Calculated properties

monoclinic Mn2PaF11 (space group C2/c, #15) | r2SCAN+U | modulus of the Mn atomic spin moment with SO coupling 3.15 μ_B
tetragonal AmTe2O5Br (space group I4/mmm, #139) | r2SCAN+rVV10 | modulus of the Am atomic spin moment with SO coupling 5.47 μ_B
rhombohedral Ta2Mn3Co (space group R-3m, #166) | DFT (r2SCAN) | modulus of the Ta atomic spin moment with SO coupling 0.48 μ_B | modulus of the Mn atomic spin moment with SO coupling 2.50 μ_B | modulus of the Co atomic spin moment with SO coupling 1.42 μ_B | net spin moment with SOC 7.55 μB per formula unit
Ba2PaO4 (space group Pbam) | DFT (r2SCAN) | modulus of the Pa atomic spin moment with SO coupling 0.20 μ_B | net spin moment with SOC 0.98 μB per formula unit
orthorhombic WFeP (space group Pnma, #62) | DFT (r2SCAN) | modulus of the W atomic spin moment with SO coupling 0.15 μ_B
tetragonal Hf4FeCo3 (space group I4/mmm, #139) | DFT (r2SCAN) | modulus of the Hf atomic spin moment with SO coupling 0.24 μ_B | modulus of the Fe atomic spin moment with SO coupling 1.32 μ_B | modulus of the Co atomic spin moment with SO coupling 1.36 μ_B | net spin moment with SOC 3.11 μB per formula unit
monoclinic MnFe2Co3Sn6 (space group P2/m, #10) | DFT (r2SCAN) | modulus of the Mn atomic spin moment with SO coupling 3.22 μ_B | modulus of the Co atomic spin moment with SO coupling 1.40 μ_B
monoclinic Rb2BiNpS4 (space group P2/m, #10) | r2SCAN+rVV10 | modulus of the Np atomic spin moment with SO coupling 3.51 μ_B